Simulation summary

SrMnRhP2 (I-4m2) / GGA-PBEsol / bulk modulus 91 GPa
hexagonal CaCuAl (P$\bar{6}$2m, #189) / PET-MAD-S 1.6 (machine-learned potential) / bulk modulus 59 GPa
tetragonal Cd$_{2}$HgZnSe$_{4}$ (I$\bar{4}$, #82) / Stillinger-Weber (force field) / bulk modulus 57 GPa
tetragonal Ba$_{2}$LaAgF$_{8}$ (I4/mmm, #139) / PET-MAD-S 1.6 (machine-learned potential) / bulk modulus 64 GPa
monoclinic Rb$_{2}$SnMg$_{2}$Te$_{4}$ (C2/m, #12) / GGA-PBEsol / bulk modulus 21 GPa
tetragonal RbNa$_{2}$BN$_{2}$ (I4/mmm, #139) / GGA-PBEsol / bulk modulus 45 GPa
Br6Cs2Th (P-3m1) / PET-OMat-S (machine-learned potential) / bulk modulus 7 GPa
TiPdGe (Pnma) / GGA-PBEsol / bulk modulus 170 GPa
TaNb2Mo5 (I4/mmm) / GGA-PBEsol / bulk modulus 247 GPa
monoclinic Ta$_{5}$W$_{3}$N$_{8}$ (C2/m, #12) / GGA-PBEsol / bulk modulus 375 GPa
trigonal K$_{2}$AgIrH$_{6}$ (P$\bar{3}$m1, #164) / LDA+SOC / bulk modulus 27 GPa
tetragonal Ta$_{2}$NbGa$_{2}$ (P4/mbm, #127) / PET-OMAD-S (machine-learned potential) / bulk modulus 178 GPa
BaMgAg (P4/nmm) / GGA-PBEsol / bulk modulus 25 GPa
Na2LaBiTeS3 (Pm) / PET-OMat-S (machine-learned potential) / bulk modulus 34 GPa
cubic Pd$_{7}$Cu (Fm$\bar{3}$m, #225) / GGA-PBEsol / bulk modulus 200 GPa
Be4ZnSe5 (R3m) / GGA-PBEsol / bulk modulus 76 GPa
orthorhombic FeRu$_{3}$Al$_{8}$ (Immm, #71) / r²SCAN / bulk modulus 179 GPa
Sr2Ca2MgCdAs2Sb2 (Cm) / PET-OMat-S (machine-learned potential) / bulk modulus 36 GPa
rhombohedral Cu$_{2}$Te$_{2}$Se (R$\bar{3}$m, #166) / HSE / bulk modulus 65 GPa
cubic Y$_{3}$ZrO (Pm$\bar{3}$m, #221) / PET-OMAD-S (machine-learned potential) / bulk modulus 76 GPa
trigonal GaInAsN (P3m1, #156) / PET-OMat-S (machine-learned potential) / bulk modulus 68 GPa
V2Ru3 (I4/mmm) / PET-OMat-S (machine-learned potential) / bulk modulus 231 GPa
monoclinic TiNiSi (C2/m, #12) / GGA-PBEsol / bulk modulus 181 GPa
tetragonal TiAu$_{2}$Cu (P4mm, #99) / SevenNet-l3i5 (machine-learned potential) / bulk modulus 131 GPa